Simulation summary

polar o-Hf0.5Zr0.5O2 co-doped on the cation sublattice with Mg (3.12%) and Ta (6.25%), σ = 0, single SQS configuration, Zr15Hf14Ta2MgO64
functional: r²SCAN+rVV10
remark: not checked against measurements
average high-frequency dielectric constant ε∞: 4.92

a-HfO2 (6.7 OH/nm²), I atom (bonded to Ti, and to Hf of the surface) of intact adsorbed TiI4, 0.84 nm⁻² coverage
functional: r²SCAN on r²SCAN+rVV10 geometries
remark: one small patch, and a learned potential made the glass
I Bader charge (ground state): -0.55 e
Bader charge on core-ionised I, counting the hole's positive charge: 0.05 e
core-hole-induced increase in the adsorbate's Bader electron count (overestimates CT): 0.16

gaseous PCl2(hmds), name: (bis(trimethylsilyl)amino)dichlorophosphine
functional: G0W0@ωB97X-D3(BJ)//ωB97X-D3(BJ)
binding energy of the occupied level numbered 7 from the HOMO, degenerate sets counted once: 12.1 eV
binding energy of the occupied level numbered 8 from the HOMO, degenerate sets counted once: 12.3 eV
binding energy of the occupied level numbered 9 from the HOMO, degenerate sets counted once: 12.9 eV
binding energy of the occupied level numbered 10 from the HOMO, degenerate sets counted once: 13.7 eV
binding energy of the occupied level numbered 11 from the HOMO, degenerate sets counted once: 14.0 eV
binding energy of the occupied level numbered 12 from the HOMO, degenerate sets counted once: 14.4 eV

wurtzite AlN [P63mc], Sc on Al's site next to Y on Al's site, charge -1, spin 1/2, about C1 symmetry, nucleus: Y with 5 N at 2.15 to 3.00 Å, part of the defect, 3.05 Å from the atom with the most spin
functional: HSE06
integrated spin magnetization in the atom's Voronoi volume: 0.215 electrons
s-orbital spin population in the atom's PAW sphere: 0.009 electrons
integrated p spin density inside the atomic PAW sphere: 0.073 electrons
atomic d spin population ρd (PAW sphere): 0.131 electrons
Nf↑ − Nf↓ in the atom's PAW sphere: 0.010 electrons

hexagonal Ru [P63/mmc], Be diffusing by the vacancy mechanism, substitutional on the Ru site, paired with V_Ru
functional: r2SCAN
remark: not checked against measurements
migration barrier in all three dimensions: 1.63 eV
energy of the highest solute–vacancy exchange transition state above the lowest-energy solute–vacancy pair: 0.67 eV
binding energy of the solute–vacancy pair (positive values mean binding): 0.17 eV

orthorhombic TiSi2 [Cmcm], K diffusing by the vacancy mechanism, on the Si site, paired with a V_Si, axes a < c < b
functional: r2SCAN
QTAIM charge of K in the ground-state configuration: 0.52 e
magnetic moment of the potassium atom in the minimum-energy configuration: 0 Bohr magnetons
relaxation volume in the lowest-energy state: 9.2 Å³
shortest K-Ti distance in the lowest-energy state: 2.59 angstrom
shortest K-Si distance in the lowest-energy state: 2.86 angstrom

rutile GeO2 [P42/mnm], Ir on Ge's site, charge +1, spin 1, about D2h symmetry, nucleus: Ge with 6 O at 1.87 to 1.95 Å, 3.47 Å from the atom with the most spin, mean of 4 alike
functional: HSE06
remark: the isotropic part lacks core polarization
isotropic ⁷³Ge hyperfine constant: 0.93 MHz
b(⁷³Ge) (hyperfine tensor with A∥ = a + 2b): -0.03 MHz

the reaction Pt(CH3)F5* + H* → PtF5* + CH4* on Pt(111)
functional: harmonic transition-state theory on RPBE//rev-vdW-DF2
remark: the saddle is only one stage's, and another may be higher; DFT didn't follow the whole path
log10(kf/s⁻¹) at 200 °C, per site at unit coverages: -8.5
log10(kf/s⁻¹) at 300 °C, per site at unit coverages: -4.8
log10(kf/s⁻¹) at 400 °C, per site at unit coverages: -2.3
log10 of the reverse rate coefficient in s⁻¹ per surface site at 300 °C, for unit coverages of the reacting species: -4.5

orthorhombic IrSi [Pnma], interstitial I diffusion, parallel to [001], the direction of highest diffusivity, at equilibrium I replaces one Si and pushes it off its site
functional: RPBE + harmonic transition-state theory on rescaled r²SCAN geometries and vibrations
remark: not checked against measurements; the lowest interstitial has a host atom off its site, which may take a high barrier to reach; the small cell strains the interstitial, raising its energy; the small cell strains the saddle, raising its energy; one saddle of the network is mostly a move of host atoms, with an assumed prefactor; a lower path may have been missed; most of the impurity would be trapped at vacancies, so a measured diffusivity would be lower; reaching this path from the most stable site may cost more
common logarithm of the diffusion constant in m² s⁻¹ at 100 °C: -40.8
common logarithm of the diffusion constant in m² s⁻¹ at 400 °C: -25.8
common logarithm of the diffusion constant in m² s⁻¹ at 800 °C: -18.9
Arrhenius activation energy Ea of diffusion at 400 °C: 2.49 eV
log₁₀[D₀/(m² s⁻¹)] at 400 °C: -7.2

atomic N (one atom) on free-standing graphene with a single-ring hexavacancy lined by 6 O atoms in place of its rim carbons, at the maximum of the minimum-energy path through the sheet
functional: r²SCAN+rVV10
remark: bonds of the sheet break open
highest harmonic wavenumber of the guest with the sheet frozen: 1224 cm⁻¹
2nd highest harmonic normal-mode frequency of the guest with all host atoms fixed: 748 cm⁻¹
guest harmonic frequency ω (mode 3 in descending order, sheet held stationary): 340 cm⁻¹

trimethyl(methylcyclopentadienyl)platinum on clean rhodium (111), molecular adsorbate, areal density 1.01 nm⁻²
functional: r²SCAN+rVV10
remark: partly dissociated, with a bond stretched by over 18%
surface preparation energy (distortion to the adsorption geometry): 0.32 eV

amorphous oxide of Ga and Zn in the atomic ratio 1:5, Ga atom (bonded to 4 O at 1.81 to 1.85 Å), quenched, defect-free, sample ID 6
functional: r2SCAN
remark: such values missed their lab check; a learned potential made the glass
gallium-71 quadrupolar coupling C_Q: 6.6 MHz
EFG asymmetry parameter η: 0.47